Simulation summary

At the r2SCAN+rVV10 level, an MFM capacitor at 0 V (ferroelectric: tetragonal P4mm BaTiO3 (001), both electrodes: Pt (001)) (17 cation planes, BaO-terminated, fcc Pt strained to the film, abrupt single-domain model, La in place of all the outermost cations at the top interface, polarized away from the top interface) (remark: not checked against measurements) shows a zero-field polarization P_z of the local structure in the middle of the film of 36.1 μC cm⁻², an electric flux density D at mid-thickness of the film of 36.5 μC cm⁻², a strain normal to the interface at the film's mid-thickness, taking bulk with the same in-plane lattice as zero of 0.1 % and a mean bulk cation–anion polar displacement along the out-of-plane direction of 0.14 Å.
According to r2SCAN, the Sc_Cu substitutional defect at the Σ5(310)[001] STGB in fcc Cu (one scandium atom for every 0.20 nm² of grain boundary, elongated normal to it at 0 K with transverse dimensions constrained, 40-site bicrystal of least width 3.6 Å, boundaries separated by 12 Å, strain based on the clean bicrystal's length, positive values tensile) has a normal traction at 0% strain of -3.6 GPa, a normal traction at 3% strain of 1.8 GPa, a normal traction at 6% strain of 6.4 GPa, a normal traction at 9% strain of 10.5 GPa, a normal traction at 12% strain of 13.8 GPa and a normal traction at 15% strain of 16.1 GPa.
At the ωB97M-V//ωB97X-D3(BJ) level, the gas-phase reaction Hf(MeCp)2(CH3)2 + Si(OH)(CH3)(OSiH3)2 → Hf(OSi(CH3)(OSiH3)2)(MeCp)(CH3)2 + MeCpH (second reactant: a molecular model of a silanol beside a methyl; surface modeled: a low-k organosilicate; MeCpH: 1-methylcyclopentadiene) (remark: not checked against measurements) shows a 298 K reaction enthalpy of -17.8 kJ/mol, a Gibbs free energy of reaction at 100 °C and 1 bar of -20.4 kJ/mol, a Gibbs free energy of reaction at 200 °C and 1 bar of -20.3 kJ/mol, a Gibbs free energy of reaction at 300 °C and 1 bar of -19.9 kJ/mol and a Gibbs free energy of reaction at 400 °C and 1 bar of -19.4 kJ/mol.
According to r2SCAN+rVV10 on rev-vdW-DF2 geometries, an ordered monolayer of the thiol C6H6S (R-SH → RS* + H*, R = phenyl, H* on a surface anion) on clean AlN(10-10) surface (surface density 4.32 molecules per nm², 2 in each cell) (remark: this kind of calculation missed its lab check; such changes were mostly too negative) has a change in work function after coating, taken as the vacuum-level step with band bending neglected of -0.23 eV.
At the rev-vdW-DF2//r2SCAN+rVV10 level, the reaction O-InMe2* + H2O2 → O-InMe(OMe)* + H2O (oxidant's insertion; following O-H* + InMe3 → O-InMe2* + CH4; the grafted In is bonded to one O and one OH of the surface) on α-cristobalite SiO2(101) surface with 4.9 single silanol groups/nm² (slab area 1.63 nm² per cell) (remark: not checked against measurements; a higher saddle may lie on the way; other bonds change too; the path ends above the lowest product, and the step's own rise may be far lower) shows an effective barrier with desorption included (largest climb from any state to a later one along the reaction path) of 1.48 eV.
At the RPBE on rescaled rev-vdW-DF2 geometries level, Zr in place of one Al atom in the top plane of the Al/Ru-terminated RuAl(110) surface (remark: the same calculation in rev-vdW-DF2 missed its lab check on pure metals) shows an E_f(Zr_Al) with respect to solid Zr and Al of -0.43 eV and a segregation energy relative to the equivalent site 4.2 Å below the surface (negative if this site is favored) of -0.40 eV.
According to r2SCAN ΔSCF on r2SCAN+rVV10 geometries, a C atom (in C6H18N3Ti; bonded to 3 H and N; C-N 1.44 Å) of the adsorbed product of the step Ti(NMe2)4 → Ti(NMe2)3* + NMe2* on clean Ru(0001) (surface coverage 0.99 nm⁻²) (remark: not checked against measurements; the product may have lower forms; the hole is probably overscreened in this small cell) has a core-level C 1s binding-energy shift (relative to C bonded to 3 H and N in gaseous Ti(NMe2)4, a mean over 8 such atoms, after adding the adsorbate-free surface's work function) of -0.22 eV and a final-state (screening) part of the C 1s shift (relative to C bonded to 3 H and N in gaseous Ti(NMe2)4, a mean over 8 such atoms, after adding the adsorbate-free surface's work function) of -1.77 eV.
According to ωB97X-D3(BJ), gaseous BBr2OH has a μ_tot of 1.79 D.
At the r2SCAN-D4/SMD//B3LYP-D4 level, the aqueous oxidation of the Si-B bond of Si(OH)3-BH3⁻ (a cluster model of boron-doped silicon) by HO2⁻ (3 further explicit waters, etchant at 1 mol/L, an alternative to the lowest path found, multistep oxidation) (remark: this method missed its lab check; continuum solvation is poor at so high a charge) shows a largest free energy barrier at 25 °C measured from the reactants or any preceding minimum of 58.0 kJ/mol.
At the r2SCAN+rVV10 level, a wurtzite Al0.67Sc0.33N(0001) capacitor with Ru(0001) electrodes under short-circuit boundary conditions (8 cation planes thick, ordered alloy with zigzag chains of the rarer cation, hcp Ru strained to fit the film, abrupt single-domain model, with 1/3 N removed for each outermost cation at its top interface) (remark: not checked against measurements; such voltages were far off in lab checks, mostly with the wrong sign) shows a built-in bias from the top-minus-bottom electron barrier difference at zero electric displacement of -0.48 V.
According to DD-PBE0, the H_i defect in amorphous In-Ga-Sn-Zn oxide (In:Ga:Sn:Zn = 2:1:1:2) (site mean) (remark: a learned potential made the glass; not checked against measurements; some of its traps are shallow in r2SCAN, and may ionise in a larger cell) has an energy of a hydroxyl group with two neighbouring trapped electrons, referenced to the hydride (net charge -1) of -0.52 eV.
At the harmonic transition-state theory on rev-vdW-DF2 level, the SiHCl3* → SiCl3* + H* step on a CoSi(100) slab with Co/Si termination and 3.2 Me-amd per nm² already adsorbed (1.56 nm² cell, Me-amd: N,N'-dimethylacetamidinate) (remark: this method missed its lab check on clean surfaces' barriers; the layer has a lower arrangement that the search missed; a lower path may have been missed; the saddle is mainly another motion than the bond's breaking; may be too fast, as any rise to the separated fragments isn't counted) shows a log10(k_1/s⁻¹), forward step, T = 200 °C of 5.0, a log10(k_1/s⁻¹), forward step, T = 300 °C of 6.1, a log10(k_1/s⁻¹), forward step, T = 400 °C of 6.9 and a log10 of the unblocked reaction probability per gas-surface encounter at 300 °C (no blocking by the layer) of -5.4.